Calculated properties

According to r2SCAN+rVV10, the band of the S-H stretch of weakly hydrogen-bonded SH2 bonded to Zn (the higher in wavenumber of 2 such; one mode per cell) at the reacting site after the step S-H* + MoO2Cl2 → S-MoO2Cl* + HCl on one-third dissociated H2S monolayer on zinc-blende ZnS(110) (one molecule per surface Zn, fragments SH and H) (A_cell = 1.2 nm²) (remark: the product may have lower forms) has a wave number (harmonic) of 2486 cm^-1 and a harmonic wavenumber with deuterium substituted for hydrogen of 1786 cm^-1. At the DFT (PBEsol) level, the band of the N-H stretch of weakly hydrogen-bonded NH bonded to two Si (one mode per cell) at the reacting site after the step Ru(chd)(CO)3 → Ru(chd)(CO)2* + CO (chd = 1,3-cyclohexadiene) on β-Si3N4(0001) with 6.0 NH2 and 6.0 NH per nm² (1.5 nm² cell) (remark: such values missed their lab check in r2SCAN+rVV10; the product may have lower forms) shows a wave number (harmonic) of 3328 cm^-1. According to r2SCAN+rVV10, the band of the bend of CH bonded to two C and O (mixed with the umbrella of CH3 bonded to C; 6 modes per cell) at the reacting site after the step O-H* + Hf(OiPr)4 → O-Hf(OiPr)3* + iPrOH on α-cristobalite SiO2(101) surface with 4.9 single silanol groups per nm² (A_cell = 1.6 nm²) (remark: such values missed their lab check in r2SCAN+rVV10; the product may have lower forms) has a harmonic freq. (intensity-weighted avg.) of 1360 cm^-1 and a harmonic wavenumber with deuterium substituted for hydrogen of 1012 cm^-1. According to r2SCAN+rVV10, the band of the antisymmetric N-H stretch of NH2 bonded to N and Rh (one mode per cell) at the reacting site after the step N2H4 → NHNH2* + H* (N2H4 dissociates at a bond to H) on pristine Rh(111) (A_cell = 1.0 nm²) (remark: such values missed their lab check in r2SCAN+rVV10; the product may have lower forms) has a wave number (harmonic) of 3460 cm^-1, a Morse estimate of the anharmonic vibrational wave number of 3289 cm^-1 and a harmonic wavenumber with deuterium substituted for hydrogen of 2559 cm^-1. According to DFT (PBEsol), the band of the bend of OH bonded to Ga (the higher in wavenumber of 2 such; one mode per cell) at the reacting site before the step O-H* + WF6 → O-WF5* + HF on amorphous InGaZnO4 surface model (OH coverage = 6.9 nm⁻²) (A_cell = 1.2 nm²) (remark: such values missed their lab check in r2SCAN+rVV10; one small patch, and a learned potential made the glass) has a wave number (harmonic) of 1018 cm^-1. At the r2SCAN+rVV10 level, a gain peak (mostly the antisymmetric deformation of CH3 bonded to N; the lower in wavenumber of 2 such) in the infrared difference spectrum (after less before, reacting groups only, field normal to the surface, 20 cm-1 line width) of the step Ti(NMe2)4 → Ti(NMe2)3* + NMe2* on Ru(0001), with a quarter layer of O in hcp hollows (2×2) (1.0 nm² cell) (remark: such values missed their lab check in r2SCAN+rVV10; the product may have lower forms) shows a wave number (harmonic) of 1472 cm^-1. According to r2SCAN+rVV10, the band of the Mo-O stretch of O bonded to Mo and Pt (one mode per cell) at the reacting site after the step MoO2Cl2 → MoO2Cl* + Cl* on bare Pt(111) (1.1 nm² cell) (remark: such values missed their lab check in r2SCAN+rVV10; the product may have lower forms) has a wave number (harmonic) of 798 cm^-1. At the r2SCAN+rVV10 level, a gain peak (mostly the umbrella of CH3 bonded to three Mo) in the infrared difference spectrum (after less before, reacting groups only, field normal to the surface, 20 cm-1 line width) of the step GaMe3 → GaMe2* + Me* on pristine Mo(110) (A_cell = 1.1 nm²) (remark: such values missed their lab check in r2SCAN+rVV10; the product may have lower forms) shows a wave number (harmonic) of 1243 cm^-1. According to r2SCAN+rVV10, the band of the symmetric Ge-H stretch of GeH2 bonded to two Ge (one mode per cell) at the reacting site after the step Ge2H6(g) → Ge2H5* + H* (at the two atoms of one dimer (bare Ge and bare Ge)) on H/Si(001)-(2×1) (fully covered apart from the reacting sites) (A_cell = 2.4 nm²) (remark: the product may have lower forms) has a wave number (harmonic) of 2105 cm^-1, a Morse estimate of the anharmonic vibrational wave number of 2025 cm^-1 and a harmonic wavenumber with deuterium substituted for hydrogen of 1495 cm^-1. At the RPBE level, Se on S's site next to interstitial H in 2H-MoS2 (space group P63/mmc) (2H polytype, at the measured lattice, charge -1, Cs symmetry, local vibrational mode: the 3rd highest of 3, a bend or wag of H across its bond to S) shows a wave number within the harmonic approximation of 621 cm^-1. At the RPBE at r2SCAN's lattice level, Si-site Ti paired with an interstitial F atom in 4H-silicon carbide (4H polytype, charge +1, nearly C3v symmetry, local vibrational mode: the only one, mainly a stretch of C-F) (remark: may lie within the host's longitudinal optical band) shows a wave number within the harmonic approximation of 951 cm^-1. At the DFT (PBEsol) level, the band of the bend of OH bonded to three La (mixed with the bend of OH bonded to two La; the 2nd highest in wavenumber of 4 such; one mode per cell) at the reacting site before the step O-H* + HfCl4 → O-HfCl3* + HCl on hydroxylated h-La2O3(0001) (10.0 OH nm⁻²) (A_cell = 1.2 nm²) (remark: such values missed their lab check in r2SCAN+rVV10; one of several forms of this termination) shows a wave number (harmonic) of 847 cm^-1. At the DFT (PBEsol) level, substitutional Bi paired with an interstitial H atom in diamond-cubic germanium (at the measured lattice, charge 0, C3v symmetry, local vibrational mode: the 2nd highest of 2, a bend or wag of H across its bond to Ge, 2-fold degenerate) (remark: the cell may be too small) shows a harmonic frequency calculated in the 64-atom host supercell with one k-point of 689 cm^-1. At the DFT (PBEsol) level, the band of the symmetric C-H stretch of CH3 bonded to Al (one mode per cell) at the reacting site before the step Cl* + AlMe2* → AlMe2Cl (earlier: AlMe2Cl monomer dissociates at its bond to Cl) on pristine Ir(111) (A_cell = 1.0 nm²) (remark: such values missed their lab check in r2SCAN+rVV10) shows a wave number (harmonic) of 2945 cm^-1. According to rev-vdW-DF2, the band of the O-H stretch of hydrogen-bonded OH bonded to two Zr (the lower in wavenumber of 2 such; one mode per cell) at the reacting site after the step O-H* + MoO2Cl2 → O-MoO2Cl* + HCl on hydroxylated (001) surface of monoclinic ZrO2 with 7.5 bridging OH groups per nm² (A_cell = 1.1 nm²) (remark: such values missed their lab check in r2SCAN+rVV10; the product may have lower forms) has a wave number (harmonic) of 3000 cm^-1. At the HSE06 at r2SCAN's lattice level, Si on Ge's site next to Si on Ge's site in alpha-quartz GeO2 (space group P3121) (charge 0, C1 symmetry, local vibrational mode: the 3rd highest of 16) (remark: its lab check passed, but had no case like this; may lie within the host's longitudinal optical band) shows a wave number within the harmonic approximation of 1055 cm^-1.